Calculated properties

Formula; Symmetry; Case; Theory; Remark; Result
La₂IrIn₈; P4/mmm; r2SCAN-optimized geometry; r²SCAN; -; "ballistic conductance per unit area across the (001) plane 0.264 ×10¹⁵ S/m²; ballistic conductance per unit area across the (100) plane 0.464 ×10¹⁵ S/m²; ballistic conductance per unit area across the (110) plane 0.485 ×10¹⁵ S/m²; ballistic conductance per unit area across the (101) plane 0.451 ×10¹⁵ S/m²; ballistic conductance per unit area across the (111) plane 0.472 ×10¹⁵ S/m²"
a 3-atom Pd cluster on α-cristobalite SiO2(101) with 4.9 single silanols per nm²; -; lowest form found, unreacted with the surface; rev-vdW-DF2; "the same calculation in r2SCAN+rVV10 missed its lab check; rests on an intact structure that is metastable against reacting with the surface"; "binding energy per atom relative to isolated adatoms (positive = bound) 0.59 eV; dissociation energy for loss of one atom as an isolated adatom 1.24 eV; energy per atom above the bulk-metal reference 2.28 eV; average energy per atom needed to remove all atoms of the cluster from the surface to vacuum as free atoms 1.74 eV"
(0001) surface of β-Si₃N₄ with NH₂ and NH coverages of 6.0 and 6.0 nm⁻²; -; "surface N atom (bonded to 2 H and Si, and to Zr of the adsorbate; 0.2 Å above the adsorbate-free surface's top heavy atom) beside the adsorbed product of the step N-H* + Zr(NMe2)4 → N-Zr(NMe2)3* + HNMe2, surface coverage 0.67 nm⁻²"; PBEsol ΔSCF on r²SCAN+rVV10 geometries; "its lab check passed, but had no case like this; the product may have lower forms"; "N 1s binding energy (referenced to the vacuum level of the adsorbate-free surface, calibrated to one measured line) 402.51 eV; ΔBE(N 1s) vs. the substrate peak 1.96 eV"
amorphous gallium-zinc oxide (1:2 Ga:Zn); -; "Zn atom (bonded to 4 O and 1 H; to 5 O without the defect; 1.66 Å from the defect) at an O vacancy holding one H (charge -1; as H on metal; the missing O was bonded to 2 Ga and 1 Zn; nearest metals Ga at 1.6 Å, Ga at 1.7 Å, Zn at 2.1 Å, Zn at 2.6 Å and Zn at 3.5 Å)"; HSE06 on r²SCAN geometries; "such values missed their lab check; a learned potential made the glass; metals trap two of the electrons, and in HSE06 such forms are almost never as stable as charge +1"; zinc-67 quadrupolar coupling C_Q 22.4 MHz
clean (0001) surface of ruthenium; -; "reaction HfCp(NMe2)3 → C11H22HfN3* + H* (by C-H scission; HfCp(NMe2)3 = (cyclopentadienyl)tris(dimethylamido)hafnium) at a full inhibitor layer of 1,2,4-triazole (bound by triazole → C2H3N3*; 3.8 per nm²), less one molecule per cell,, A = 1.57 nm² per cell"; r²SCAN+rVV10; -; "interatomic distance between the reacting carbon and hydrogen atoms at the transition state 1.61 Å; interatomic distance between the reacting hydrogen and ruthenium atoms at the transition state 1.73 Å; interatomic distance between the reacting carbon and ruthenium atoms at the transition state 2.40 Å"
amorphous In-Ga oxide (In:Ga = 1:5); -; "O atom (bonded to 3 Ga; 3.00 Å from the defect) at an O vacancy (charge +2; the missing O was bonded to 1 In and 3 Ga; nearest metals In at 2.0 Å, Ga at 2.2 Å, Ga at 2.4 Å, Ga at 2.8 Å and Ga at 3.3 Å)"; LAK on r²SCAN geometries; "such values missed their lab check; a learned potential made the glass; includes a lasting rearrangement of the glass"; ¹⁷O NMR quadrupolar coupling parameter C_Q 5.24 MHz
Al-doped 3C-SiC (F-43m, 4.5×10²⁰ cm⁻³, 0.926% of Si sites substituted); -; neutral dopants on a regular lattice, r2SCAN cell of the dopant-free crystal, SOC off; r²SCAN; the same calculation in HSE06 missed its lab check; "m*_opt (holes) 0.730 mₑ; intraband plasma frequency 0.920 eV"
tantalum solute at the Σ11[11̄0](113) symmetrical tilt grain boundary in face-centered cubic copper; -; one Cu atom replaced by solute per 0.85 nm² of GB, 1.2 Å from the boundary plane; r²SCAN; this method missed its lab check; E_seg relative to a substitutional site in bulk Cu (negative if bound) -0.10 eV